triclinic NaCo2(SeO4)2(OH)2 (P-1) by r2SCAN+U -> largest local moment 2.60 μB, net magnetization 0.00 T, min(E$_{non}$-FM) − E$_{FM}$ -13 meV per magnetic atom